Computed values

At the WC level, NaCl-type LaS shows a ΔEf of -2.2 eV atom⁻¹. Experimentally, it has a formation enthalpy of -456 kJ/mol (298 K). At the DFT-PBEsol level, Zn6SSe2Te3 (space group P3m1, trigonal) shows a ΔEf of -0.5 eV atom⁻¹. According to r2SCAN+rVV10, ScSbSe2Te (space group R3m, rhombohedral) has a volume of 27 Å³/atom. At the DFT-PBE level, Mo2CoAl (space group F-43m, cubic) (lattice fixed to that of Cr2CoAl) (remark: doubtful) shows an average DOS within approximately ±0.2 eV of the Fermi level of 0.428 states/eV per atom. At the MACE-MPA-0 (machine-learned potential) level, InAlMgO4 (space group R3m) (+3% shear strain between [11-20] and [0001]) shows an E_strain of 2.357 meV per atom and a σ_shear of 2.178 GPa. At the PBE0@PBE level, PHF2 (space group P212121, orthorhombic) ((001)-plane biaxial strain: +1%) shows a theoretical Eg (direct) of 5.059 eV. At the PET-OMat-S (machine-learned potential) level, Sr2ZrRuO6 (space group P4/mmm, tetragonal) shows a volume of 14 Å³/atom. According to DFT-PBEsol, a 2D form of TiTe2 (remark: without LO-TO splitting) has a maximum zone-center phonon frequency (no LO-TO splitting) of 271 cm⁻¹. At the MACE-MPA-0 (machine-learned potential) level, SiSn (space group Imm2, orthorhombic) (under biaxial strain of +2.4% in the (001) plane, other dimensions fixed) shows an E_strain of 11.39 meV per atom and an average in-plane stress (σxx + σyy)/2 (tensile > 0) of 2.593 GPa. At the PBEsol0 level, Cd3HgSeTe3 (space group R3m, rhombohedral) shows a theoretical Eg (direct) of 1.330 eV. At the PBE+D3(BJ) level, In2Ga2Se3Te (space group P3m1, trigonal) shows a lattice parameter along the a axis of 3.970 Å, a lattice parameter c of 16.37 Å, a D_calc of 5.452 g/cm³ and a mean NN distance of 2.605 Å. At the DFT-r2SCAN level, Li2S3 (space group Cmc21, orthorhombic) shows a ΔEf of -0.8 eV atom⁻¹.